First-principles data

Crystal; Symmetry; Method; Vibrational free energy (50 K) [meV/atom]; Vibrational free energy (100 K) [meV/atom]; Vibrational free energy (200 K) [meV/atom]; Vibrational free energy (298 K) [meV/atom]; Vibrational free energy (600 K) [meV/atom]; Vibrational free energy (1000 K) [meV/atom]
NiAuF; Pmn21, no. 31; r2SCAN; 34; 30; 10; -20; -154; -390
Ag4I3Br; I-42m, no. 121; r2SCAN+rVV10; 10; -3; -44; -97; -304; -640
PbF2; Fm-3m; r2SCAN; 27; 22; -1; -35; -182; -436
Na4Cd2Si3O10; C2/c, no. 15; r2SCAN; 74; 72; 62; 45; -43; -212
Sr3Zn2P4; C2/m, no. 12; r2SCAN; 32; 28; 9; -20; -154; -389
KTeOF3; P21, no. 4; r2SCAN; 45; 40; 21; -7; -135; -361
tetragonal perovskite TiSnO3; -; r2SCAN; 58; 56; 44; 23; -77; -267
PbRe2O8 (lead perrhenate); P31m, no. 157; r2SCAN; 68; 63; 46; 21; -92; -294
InCrF4; C2/m; r2SCAN+U+rVV10; 50; 46; 31; 7; -106; -312
CuAlTeS; Cc, no. 9; r2SCAN; 37; 33; 14; -14; -143; -372
Ag2Cu2TeO6; C2/m, no. 12; r2SCAN; 59; 55; 42; 21; -82; -274
skippenite (Bi2TeSe2); R-3m; r2SCAN+rVV10; 16; 7; -25; -69; -249; -547
cuspidine-type La4Ga2O9; -; r2SCAN; 55; 53; 41; 20; -81; -272
Hf7ZrO16; P1, no. 1; r2SCAN; 68; 67; 59; 43; -40; -206
Zn2Fe3RhO8; R-3m, no. 166; r2SCAN+U; 67; 65; 58; 43; -39; -204
Ba2Cr3As2O2; I4/mmm, no. 139; r2SCAN; 36; 33; 15; -13; -139; -366
Cs2AuH5; I4mm, no. 107; r2SCAN; 117; 112; 94; 70; -32; -214
Ba3Ta4O12; Im-3m; r2SCAN; 59; 58; 47; 29; -64; -244
Ag3PSe4; Pmn21; r2SCAN; 24; 16; -13; -52; -218; -496
gillespite-type SrCrSi4O10; -; r2SCAN+U; 92; 90; 82; 67; -8; -160
In4SnSe8; R3m; r2SCAN+rVV10; 23; 17; -8; -45; -201; -467
perovskite calcium zirconium sulfide; Pnma, no. 62; r2SCAN; 36; 33; 17; -10; -134; -357
K2NaBP2; C2/m; r2SCAN+rVV10; 42; 38; 18; -12; -145; -377
BaPtGeO6; P312; r2SCAN; 65; 63; 52; 34; -58; -236